First-principles data

At the DFT (r2SCAN) level, O6Os2Sr (Amm2, #38) shows a magnetic moment of 0.00 μB/atom.

According to DFT (r2SCAN), RuTi2Zn (Fm-3m, #225) has a magnetic moment of 0.00 μB/atom.

At the DFT (r2SCAN) level, Ba2Bi2O5 (P21/c) shows a magnetic moment of 0.00 μB/atom.

At the DFT (r2SCAN) level, AlCu3U2 (P63/mmc, #194) shows a magnetic moment of 0.00 μB/atom.

At the r²SCAN+rVV10 level, Ba2BrCu2H5 (P63/mmc, #194) shows a magnetic moment of 0.00 μB/atom.

According to r²SCAN+rVV10, Be8Mn3Ni5 (I4/mmm, #139) has a magnetic moment of 0.46 μB/atom.

At the DFT (PBEsol) level, CaNiSn (P4/nmm, #129) shows a magnetic moment of 0.00 μB/atom.

According to r²SCANh, MoNaO4Rb (P3, #143) has a magnetic moment of 0.00 μB/atom.

At the r²SCAN+U level, K3Fe2Cl9 (C2) shows a magnetic moment of 0.00 μB/atom.

At the DFT (r2SCAN) level, Bi2SiO5 (Cmc21) shows a magnetic moment of 0.00 μB/atom.

At the r²SCAN+rVV10 level, Fe2MnS4 (I-42m, #121) shows a magnetic moment of 0.00 μB/atom.

According to HSEsol, CaLuCuS3 (R3m) has a magnetic moment of 0.00 μB/atom.

At the DFT (r2SCAN) level, BeMoP (Pnma, #62) shows a magnetic moment of 0.00 μB/atom.

At the DFT (PBE) level, Hf3O12Y4 (P-1, #2) shows a magnetic moment of 0.00 μB/atom.

At the DFT (PBE) level, Ag2Ga6Sr3Zn4 (I4/mmm, #139) shows a magnetic moment of 0.00 μB/atom.

According to r²SCAN+rVV10, AgIn2LiPo4 (Pc, #7) has a magnetic moment of 0.00 μB/atom.